Calculated properties

Co4Al3Ga [P4/mmm], at 10 GPa | HSEsol | density of states within about 0.2 eV of the Fermi level: 0.203 states/eV per atom
MgCo4In3 [P4/mmm] | rVV10 | density of states within about 0.2 eV of the Fermi level: 0.522 states/eV per atom | shear modulus (Hill average): 66.24 GPa | Young's modulus (Hill average): 169.0 GPa | elastic constant C11: 227.3 GPa | elastic constant C12: 53.17 GPa | elastic constant C13: 96.37 GPa
Ca3Ag2Ga [P4/mmm], -1% biaxial strain in the (100) plane | HISS | density of states within about 0.2 eV of the Fermi level: 0.536 states/eV per atom | energy relative to the unstrained cell: 1.283 meV/atom | mean in-plane stress, positive in tension: -0.721 GPa
ZnTi2Zr2 [Cmmm, No. 65], with the lattice vectors of Zr2Ti2Ag | optB88-vdW | density of states within about 0.2 eV of the Fermi level: 1.295 states/eV per atom
CuCoRu2W4 [Amm2, No. 38], uniaxial strain ∥ [001]: +1% | PBEsol | density of states within about 0.2 eV of the Fermi level: 0.726 states/eV per atom | uniaxial stress, positive in tension: 2.801 GPa
Ru3IrZr2 [R-3m, No. 166], biaxially strained by +1.5% in the (0001) plane | HSE06 (remark: doubtful: the average over energy may be far from the value at the Fermi level itself, and can even change the other way) | density of states within about 0.2 eV of the Fermi level: 0.648 states/eV per atom
Ga3BN2Sb2 [Pm, No. 6] | sX-LDA | density of states within about 0.2 eV of the Fermi level: 0.215 states/eV per atom
Sn4CuAg4Au [Pm, No. 6], 1 GPa | SCAN | density of states within about 0.2 eV of the Fermi level: 0.293 states/eV per atom
Ni4Ru3Al [Pmmm], -0.75% biaxial strain in the (001) plane | r2SCAN | density of states within about 0.2 eV of the Fermi level: 1.097 states/eV per atom | energy relative to the unstrained cell: 1.355 meV/atom | mean in-plane stress, positive in tension: -2.404 GPa
ReCl6 [P-31m], -1% biaxial strain in the (0001) plane | LDA | density of states within about 0.2 eV of the Fermi level: 0.751 states/eV per atom | largest spin moment on one atom: 0.001 μB
GaIn2La3 [P-3m1, No. 164], biaxially strained by +1.6% in the (11-20) plane, cell otherwise fixed | mBEEF | density of states within about 0.2 eV of the Fermi level: 0.566 states/eV per atom
Ni3Sb2 [Ibam], +1% biaxial strain in the (001) plane | HISS | density of states within about 0.2 eV of the Fermi level: 0.296 states/eV per atom | energy relative to the unstrained cell: 2.020 meV/atom | mean in-plane stress, positive in tension: 2.123 GPa
TiTe3 [P4/mmm, No. 123] | revTPSS | density of states within about 0.2 eV of the Fermi level: 0.668 states/eV per atom | spin polarisation near the Fermi level: 54.03 % | largest spin moment on one atom: 1.625 μB
AuCu2Li [I-4m2], +2.4% biaxial strain in the (110) plane | N12-SX | density of states within about 0.2 eV of the Fermi level: 0.213 states/eV per atom | mean Fermi velocity: 12.10 10⁵ m/s
PbZnLa [P63mc, No. 186] | HSE06 | density of states within about 0.2 eV of the Fermi level: 0.458 states/eV per atom
Ti7Te [Fm-3m, No. 225], 3 GPa | PBEsol | density of states within about 0.2 eV of the Fermi level: 1.298 states/eV per atom
RhNiTi4 [P4/mmm, No. 123], biaxially strained by -1% in the (001) plane | r2SCAN-L (remark: doubtful: the average over energy may be far from the value at the Fermi level itself, and can even change the other way) | density of states within about 0.2 eV of the Fermi level: 0.692 states/eV per atom
Ni4PtRh5 [P3m1, No. 156], uniaxial strain ∥ [0001]: -3.6% | HSE12 (remark: doubtful: the cells may be in different spin or electronic states, so their differences needn't come from the stated change) | density of states within about 0.2 eV of the Fermi level: 0.338 states/eV per atom | spin polarisation near the Fermi level: 8.90 % | largest spin moment on one atom: 1.278 μB
Pd6ZnTa [P-6m2, No. 187] | r2SCAN | density of states within about 0.2 eV of the Fermi level: 0.277 states/eV per atom
CoMoNb2 [P4/mmm, No. 123] | PBEsol | density of states within about 0.2 eV of the Fermi level: 0.898 states/eV per atom | mean Fermi velocity: 3.077 10⁵ m/s | largest spin moment on one atom: 0.000 μB | spin polarisation near the Fermi level: 14.03 %
PbSrCrSnO6 [F-43m] | GAM (remark: doubtful: the average over energy may be far from the value at the Fermi level itself, and can even change the other way) | density of states within about 0.2 eV of the Fermi level: 0.455 states/eV per atom
AlIn2As2Sb [P-3m1, No. 164] | AM05 | density of states within about 0.2 eV of the Fermi level: 0.470 states/eV per atom
TiZrHf2Si4 [Pm, No. 6] | PBEsol | density of states within about 0.2 eV of the Fermi level: 0.264 states/eV per atom
BaSrMg2In6 [C222], -3% biaxial strain in the (001) plane | TM | density of states within about 0.2 eV of the Fermi level: 0.327 states/eV per atom
Sc4Sb3Se [Cmmm] | BEEF-vdW | density of states within about 0.2 eV of the Fermi level: 0.343 states/eV per atom
ReSnSe4 [P2/m, No. 10] | LDA | density of states within about 0.2 eV of the Fermi level: 0.739 states/eV per atom | spin polarisation near the Fermi level: 14.00 % | largest spin moment on one atom: 0.565 μB
GaCoMnTi [F-43m, No. 216], biaxially strained by -0.8% in the (001) plane | r2SCAN (remark: doubtful) | density of states within about 0.2 eV of the Fermi level: 0.855 states/eV per atom | mean Fermi velocity: 2.246 10⁵ m/s | spin polarisation near the Fermi level: -34.61 % | largest spin moment on one atom: 3.456 μB | energy relative to the unstrained cell: 0.604 meV/atom | mean in-plane stress, positive in tension: -0.619 GPa
Mo2Cr4V [R-3m, No. 166] | WC | density of states within about 0.2 eV of the Fermi level: 0.601 states/eV per atom
AlRu4Nb2Ti [R-3m, No. 166] | WC | density of states within about 0.2 eV of the Fermi level: 0.428 states/eV per atom
Li7Rh [Fm-3m, No. 225], applied [001]–[110] shear of +3.38% | HSE12s | density of states within about 0.2 eV of the Fermi level: 0.343 states/eV per atom
Ga4AgNi [P4/mmm, No. 123] | PBEsol+SOC | density of states within about 0.2 eV of the Fermi level: 0.357 states/eV per atom
Sn3S4Te2 [P3m1] | LDA | density of states within about 0.2 eV of the Fermi level: 0.263 states/eV per atom